Computed values

When one impact of a neutral 25 eV Ar atom on Si(100)-(2×1), with one Cl on each dimer atom (incident along the normal, aimed at a point 0.1 Å from the middle of the widest gap between the top atoms, on a line that passes 1.90 Å from Si 1.2 Å below the top and 0.15 Å from Si 2.5 Å below the top, slab at 0 K, at the moment of the greatest force on the projectile) is calculated with DFT (r2SCAN) (remark: not checked against measurements; one trajectory, not a mean), the potential energy (relative to the slab at rest and the projectile far away) is 13.81 eV.
We ran DFT (r2SCAN) on an In atom (neighbours O at 2.04, 2.09, 2.10 and 2.10 Å; nearest metal Zn at 3.21 Å; 4.87 Å from the defect) at an O vacancy (charge +1; the missing O was bonded to 1 Ga and 2 Zn; nearest metals Ga at 1.9 Å, Zn at 2.3 Å, Zn at 2.3 Å, Zn at 3.1 Å and In at 3.7 Å) in reduced-density amorphous InGaZnO4 (ρ = 5.24 g cm⁻³) (remark: a learned potential made the glass; this form is never the stable one in HSE06) and found that its net s spin on the atom (in its PAW sphere) is 0.002 electrons, its net p spin on the atom (in its PAW sphere) is 0.001 electrons and its net d spin on the atom (in its PAW sphere) is 0.000 electrons.